[MN15-L] Cd₂Al₂Te₅ (#164): directional harmonic mean hole mass ⟨1/mh*⟩⁻¹ = 0.490 mₑ
[SG4] YBO2Se (Cmc21) (remark: doubtful): directional harmonic mean hole mass ⟨1/mh*⟩⁻¹ = 0.676 mₑ
[r²SCAN] CaRhO₆Br (#149), keeping the SrRhO₆Br lattice: directional harmonic mean hole mass ⟨1/mh*⟩⁻¹ = 1.797 mₑ, GH = 44.34 GPa, E_Hill = 111.8 GPa, C11 = 216.3 GPa, C12 = 83.92 GPa
[r²SCAN] ZnBeSeTe (#156): directional harmonic mean hole mass ⟨1/mh*⟩⁻¹ = 0.345 mₑ
[AM05] K₂Li₂HfS₄ (#12), keeping the K₂Li₂HfSe₄ lattice (remark: doubtful): directional harmonic mean hole mass ⟨1/mh*⟩⁻¹ = 0.761 mₑ
[mBJ] cubic CaF₂, uniaxial [111] strain of +1%, laterally clamped: directional harmonic mean hole mass ⟨1/mh*⟩⁻¹ = 2.432 mₑ
[GGA-PBEsol] RbPtO₆I (#149) (remark: doubtful): directional harmonic mean hole mass ⟨1/mh*⟩⁻¹ = 6.984 mₑ
[TASK] Al2NP (Pmma) (remark: doubtful: the cells may differ in a second way, such as a distortion that only some of them made, so their differences needn't come from the stated change): directional harmonic mean hole mass ⟨1/mh*⟩⁻¹ = 0.313 mₑ
[rMGGAC] C2F6Hg2O6S2 (P-1), at 6 GPa (remark: doubtful): directional harmonic mean hole mass ⟨1/mh*⟩⁻¹ = 4.287 mₑ
[r²SCAN] ScInO₃ (#31), keeping the YScO₃ lattice (remark: doubtful): directional harmonic mean hole mass ⟨1/mh*⟩⁻¹ = 2.106 mₑ
[DFT-LDA] Cs2PbZn2S4 (C2/m), +0.8% biaxial strain in the (001) plane: directional harmonic mean hole mass ⟨1/mh*⟩⁻¹ = 1.177 mₑ
[GLLB-SC] NaAg₃HfTe₄ (#215), +2.4% [001] uniaxial strain: directional harmonic mean hole mass ⟨1/mh*⟩⁻¹ = 0.548 mₑ